Simulation summary

According to PET-OMat-S (machine-learned potential), the (110) face of zinc-blende niobium mononitride (16.8 Å thick) has a surface energy of 0.30 J/m².
According to DFT-LDA, the (100) surface of AgCuS (Cmcm) (5.8 Å film) has an ionization energy of 5.70 eV.
At the PBE+D3(BJ) level, the (001) face of griceite (lithium fluoride) (16.0 Å thick) (remark: doubtful: it includes the strain energy of another functional's geometry) shows a surface energy of 0.60 J/m². Experiment gives LiF (Fm-3m) a surface energy of 0.34 J/m² (single crystal, solid-vapour).
According to DFT (PBE), Ca4O12S3Se (Pm, monoclinic) has a formation energy of -2.07 eV per atom.
At the r2SCAN+D3(BJ)-ATM level, the (001) surface of GeSiN2O (P21) (4.8 Å film) shows an ionization energy of 6.68 eV.
According to DFT (PBEsol), the (010) surface of TiNbGe2 (Cmmm) (4.7 Å film) has a mean distance to the nearest neighbour of 2.606 Å, a distance between the film's outermost nuclei of 2.321 Å and a shortest distance between two atoms of 2.590 Å.
According to DFT-LDA, C2VZr (R-3m, rhombohedral) has a density of states within about 0.2 eV of the Fermi level of 0.451 states/eV per atom and a mean Fermi velocity of 3.944 10⁵ m/s.
According to mBJ, the Zn_Cd defect in CdPbSSe (R3m, rhombohedral) (substitution level 1/7) has a calculated widest gap near the Fermi level of 1.263 eV and a calculated gap between filled and empty levels of 1.263 eV.